[DFT-r2SCAN] MgGa₂Sn₂ in #127: electrons per atom (filled shells, Ga 4s) = 1.3, band centre from the Fermi level (filled shells, Ga 4s) = -6.00 eV, electrons per atom (filled shells, Ga 4p) = 2.3, band centre from the Fermi level (filled shells, Ga 4p) = -3.89 eV, electrons per atom (filled shells, Sn 5s) = 1.6, band centre from the Fermi level (filled shells, Sn 5s) = -6.62 eV
[DFT-r2SCAN] BaNpNbO6 in P-31c: effective density of valence states at 300 K = 2.3e+20 per cm³, distance to the next valence band of its spin = 0.00 eV, distance to the valence top of the other spin = 2.00 eV
[r2SCAN+rVV10] TlCu2AlTe4 in I-42m: formation energy = -0.27 eV per atom
[DFT-r2SCAN] CuV(PO₄)₂ in #11: hole mass (along a) = 2.7 m_e, hole mass (along b) = 17 m_e